Simulation summary

According to DFT-PBEsol, monoclinic Na₄H₂O₂BrCl (#6) (-2% uniaxial strain along [010]) has a lowest zone-centre optic mode frequency (negative when imaginary) of 64.37 cm⁻¹.